First-principles data

Cu5Ti (Cmmm); HSE06; elastic Debye temperature 347.0 K
Zn3Ir3Mg2 (Amm2); r2SCAN; resistivity at 300 K 20 μΩ cm